DFT results

| Compound | Symmetry | Method | Result |
|---|---|---|---|
| AlCaGeH | P3m1, No. 156 | an optimally tuned hybrid (PBE-based, with a spin-orbit correction) | calculated difference between the minimum direct gap and the fundamental gap with the optimally tuned hybrid functional 0.82 eV |
| aluminum oxybromide | Pmmn, No. 59 | an optimally tuned hybrid (PBE-based, with a spin-orbit correction) | calculated difference between the minimum direct gap and the fundamental gap with the optimally tuned hybrid functional 0.21 eV |
| PdHgCs2Br6 | I4/mmm, No. 139 | an optimally tuned hybrid (PBE-based, with a spin-orbit correction) | calculated difference between the minimum direct gap and the fundamental gap with the optimally tuned hybrid functional 0.19 eV |
| Au2Sr3O6 | Pmmm, No. 47 | an optimally tuned hybrid (PBE-based, with a spin-orbit correction) | calculated difference between the minimum direct gap and the fundamental gap with the optimally tuned hybrid functional 0.00 eV |
| Al2Ga3SbAs4 | Cm, No. 8 | an optimally tuned hybrid (PBE-based, with a spin-orbit correction) | calculated difference between the minimum direct gap and the fundamental gap with the optimally tuned hybrid functional 0.00 eV |
| Li2TeO3 | C2/c | an optimally tuned hybrid (PBE-based, with a spin-orbit correction) | calculated difference between the minimum direct gap and the fundamental gap with the optimally tuned hybrid functional 0.17 eV |
| TlCs2SbI6 | I4/m, No. 87 | an optimally tuned hybrid (PBE-based, with a spin-orbit correction) | calculated difference between the minimum direct gap and the fundamental gap with the optimally tuned hybrid functional 0.00 eV |
| KB5C | P4mm, No. 99 | an optimally tuned hybrid (PBE-based) | calculated difference between the minimum direct gap and the fundamental gap with the optimally tuned hybrid functional 0.10 eV; tuned short-range exact-exchange mixing parameter 26.5 %; ⟨r²⟩ − ⟨r⟩² of the Wannier function used for tuning 2.02 Å² |
| Li2GeWO6 | R3, No. 146 | an optimally tuned hybrid (PBE-based, with a spin-orbit correction) | calculated difference between the minimum direct gap and the fundamental gap with the optimally tuned hybrid functional 0.03 eV |
| Na2BiSbO6 | R3 | an optimally tuned hybrid (PBE-based, with a spin-orbit correction) | calculated difference between the minimum direct gap and the fundamental gap with the optimally tuned hybrid functional 0.09 eV |
| BiBeH2BO5 | P1, No. 1 | an optimally tuned hybrid (PBE-based, with a spin-orbit correction) | calculated difference between the minimum direct gap and the fundamental gap with the optimally tuned hybrid functional 0.09 eV |
| lead chloride | Fm-3m, No. 225 | an optimally tuned hybrid (PBE-based, with a spin-orbit correction) | calculated difference between the minimum direct gap and the fundamental gap with the optimally tuned hybrid functional 1.00 eV |
| AgLuSe2 | R-3m, No. 166 | an optimally tuned hybrid (PBE-based, with a spin-orbit correction) | calculated difference between the minimum direct gap and the fundamental gap with the optimally tuned hybrid functional 0.64 eV |
| Mg2ZnTeO6 | R3 | an optimally tuned hybrid (PBE-based, with a spin-orbit correction) | calculated difference between the minimum direct gap and the fundamental gap with the optimally tuned hybrid functional 0.15 eV |
| AuNaBr2 | Pmmn, No. 59 | an optimally tuned hybrid (PBE-based, with a spin-orbit correction) | calculated difference between the minimum direct gap and the fundamental gap with the optimally tuned hybrid functional 0.30 eV |
| TlSe-type thallium indium diselenide | - | an optimally tuned hybrid (PBE-based, with a spin-orbit correction) | calculated difference between the minimum direct gap and the fundamental gap with the optimally tuned hybrid functional 0.00 eV |
| rhombohedral bismuth triiodide | R-3, No. 148 | an optimally tuned hybrid (PBE-based, with a spin-orbit correction) | calculated difference between the minimum direct gap and the fundamental gap with the optimally tuned hybrid functional 0.10 eV |
| yellow thallium iodide | - | an optimally tuned hybrid (PBE-based, with a spin-orbit correction) | calculated difference between the minimum direct gap and the fundamental gap with the optimally tuned hybrid functional 0.11 eV |
| potassium triselenide | Cmc2_1, No. 36 | an optimally tuned hybrid (PBE-based, with a spin-orbit correction) | calculated difference between the minimum direct gap and the fundamental gap with the optimally tuned hybrid functional 0.08 eV |
| Ga2SiO5 | P-1, No. 2 | an optimally tuned hybrid (PBE-based, with a spin-orbit correction) | calculated difference between the minimum direct gap and the fundamental gap with the optimally tuned hybrid functional 0.06 eV |
| TlRb2H3S3 | Cm, No. 8 | an optimally tuned hybrid (PBE-based, with a spin-orbit correction) | calculated difference between the minimum direct gap and the fundamental gap with the optimally tuned hybrid functional 0.58 eV |
| orthorhombic strontium stannate | Pnma, No. 62 | an optimally tuned hybrid (PBE-based, with a spin-orbit correction) | calculated difference between the minimum direct gap and the fundamental gap with the optimally tuned hybrid functional 0.04 eV |
| m-lanthanum niobate | - | an optimally tuned hybrid (PBE-based, with a spin-orbit correction) | calculated difference between the minimum direct gap and the fundamental gap with the optimally tuned hybrid functional 0.06 eV |
| Na2CdZnF6 | R3 | an optimally tuned hybrid (PBE-based, with a spin-orbit correction) | calculated difference between the minimum direct gap and the fundamental gap with the optimally tuned hybrid functional 0.00 eV |